DFT results

formula & space group & theory & maximum TSM electromechanical coupling k² [%] & maximum effective transverse piezoelectric stress constant of a clamped thin film [C/m²] & highest piezoelectric harvester figure of merit [GPa] \\
\hline
tetragonal PdAlCr$_{4}$S$_{8}$ & I$\bar{4}$m2 & r²SCAN and PBEsol+U & 0.5 & 0.20 & 0.32 \\